First-principles data

ZrTi3S5O3 (space group Amm2) by DFT (PBEsol) (remark: doubtful: the cell and its end members may not have kept one structure) -> enthalpy of mixing ΔH_mix from the Cmmm end members ZrTi3O8 and ZrTi3S8 122.3 meV atom⁻¹